{"compound": "MgO", "space_group": "Fm-3m", "system": "(001) surface, 17.0 Å film", "method": "HSE06 hybrid DFT", "CBM depth below vacuum [eV]": 1.41, "observed": "MgO (Fm-3m): electron affinity = 0.85 eV"}
{"compound": "rhombohedral InGaO2", "space_group": "R3m", "system": "free-standing 2D crystal, thickness of 4 layers", "method": "DFT-LDA", "remark": "doubtful", "CBM depth below vacuum [eV]": 5.73}
{"compound": "monoclinic Ge2SSe", "space_group": "P21/m", "system": "free-standing 2D crystal, thickness of 2 layers", "method": "WC", "CBM depth below vacuum [eV]": 3.85}
{"compound": "ZnSiN2", "space_group": "P3m1", "system": "(11-20) surface, 9.1 Å film", "method": "HSE06@PBE", "CBM depth below vacuum [eV]": 3.61}
{"compound": "Al2O3", "space_group": "R-3", "system": "(11-20) surface, 9.6 Å film", "method": "DFT (PBE)", "CBM depth below vacuum [eV]": 3.54, "observed": "Al2O3 (phase not stated): electron affinity = 1.92 eV"}
{"compound": "tetragonal zirconium(IV) oxide (1 0 0)", "space_group": "P42/nmc", "system": "film thickness 9.0 Å", "method": "DFT (PBEsol)", "CBM depth below vacuum [eV]": 2.13, "observed": "ZrO2 (phase not stated): electron affinity = 2.5 eV"}
{"compound": "monoclinic AgGaSSe (0 1 0)", "space_group": "Cc", "system": "film thickness 4.1 Å", "method": "DFT (PBEsol)", "CBM depth below vacuum [eV]": 3.78}
{"compound": "monoclinic WMoS3Se", "space_group": "Cm", "system": "free-standing 2D crystal, 1L", "method": "HSE06 hybrid DFT", "remark": "doubtful", "CBM depth below vacuum [eV]": 3.47}
{"compound": "trigonal Ge3Sn (11-20)", "space_group": "P3m1", "system": "film thickness: 8.3 Å, termination: H", "method": "PBEsol+D3(BJ)", "CBM depth below vacuum [eV]": 3.50}
{"compound": "rhombohedral bismuth arsenide (11-20)", "space_group": "R3m", "system": "film thickness 16.7 Å", "method": "SCAN", "CBM depth below vacuum [eV]": 4.51}
{"compound": "molybdenum(IV) telluride", "system": "free-standing 2D crystal", "method": "HSE06 hybrid DFT", "CBM depth below vacuum [eV]": 3.48}
{"compound": "rh-diindium trioxide (0001)", "system": "film thickness 9.8 Å", "method": "DFT (PBE)", "CBM depth below vacuum [eV]": 5.03, "observed": "In2O3 (Ia-3): electron affinity = 4.5 eV"}